Simulation summary

| Crystal | System | Functional | Remark | Average adsorption energy per adsorbate at a coverage of 0.9 nm⁻² (negative if bound) [eV] | Average adsorption energy per adsorbate at a coverage of 1.8 nm⁻² (negative if bound) [eV] | Average adsorption energy per adsorbate at a coverage of 2.7 nm⁻² (negative if bound) [eV] |
|---|---|---|---|---|---|---|
| an adlayer of C6H6 on Mo(110) | 1.12 nm² cell | optB88-vdW//rev-vdW-DF2 | not checked against measurements | -2.33 | -2.30 | -1.93 |